{"compound": "Hg2CuTi-type CoTi2Ge", "method": "WC", "net moment [μB/atom]": 0.7}
{"compound": "monoclinic SnHgNa2SSe3", "space_group": "Cm, monoclinic", "method": "HISS+SOC", "calculated band gap [eV]": 2.1}
{"compound": "tetragonal TiGeO4", "space_group": "I-4m2, tetragonal", "system": "on the lattice of TiSnO4", "method": "r2SCAN+D3(BJ)-ATM", "lowest optical phonon at the zone centre (negative if imaginary) [cm⁻¹]": 141.5, "mean electronic relative permittivity": 5.220, "long-wavelength refractive index (mean over directions)": 2.285, "birefringence (extraordinary less ordinary index)": 0.060}
{"compound": "orthorhombic Bi2Ti4Sb5As", "space_group": "Amm2, orthorhombic", "method": "PBEsol", "volume [Å³/atom]": 21}
{"compound": "rhombohedral rubidium hexachlorozirconate (Rb2ZrCl6)", "space_group": "R-3, rhombohedral", "system": "+1.2% biaxial strain in the (11-20) plane", "method": "r2SCAN+D3(BJ)-ATM", "energy relative to the unstrained cell [meV/atom]": 0.817, "mean in-plane stress, positive in tension [GPa]": 0.369}
{"compound": "trigonal HfCrAs2", "space_group": "P-3m1, trigonal", "system": "+1% biaxial strain in the (0001) plane", "method": "HSEsol", "volume [Å³/atom]": 18}
{"compound": "Cs2LaBiSe4", "space_group": "P2/m", "method": "r2SCAN", "lowest optical phonon at the zone centre (negative if imaginary) [cm⁻¹]": 18.15, "mean electronic relative permittivity": 6.121, "long-wavelength refractive index (mean over directions)": 2.474}
{"compound": "hexagonal OsZrGe", "space_group": "P-62m, hexagonal", "method": "r2SCAN", "lattice constant a [Å]": 6.731, "lattice constant c [Å]": 3.811, "density [g/cm³]": 11.80, "mean distance to the nearest neighbour [Å]": 2.621}
{"compound": "orthorhombic HfTiCN", "space_group": "Pmm2, orthorhombic", "method": "AM05", "density of states within about 0.2 eV of the Fermi level [states/eV per atom]": 0.663, "mean Fermi velocity [10⁵ m/s]": 2.665}
{"compound": "rhombohedral In2CdGeO6", "space_group": "R3, rhombohedral", "method": "PBEsol", "remark": "doubtful", "mean electronic relative permittivity": 5.059, "long-wavelength refractive index (mean over directions)": 2.249}
{"compound": "hexagonal PdIrMg4Ge2", "space_group": "P-6m2, hexagonal", "method": "PBEsol", "remark": "doubtful", "resistivity from phonons at 300 K (along c) [μΩ cm]": 335.6}
{"compound": "AlLaCu", "space_group": "P4/nmm", "method": "r2SCAN", "phonon-limited resistivity at 300 K [μΩ cm]": 48}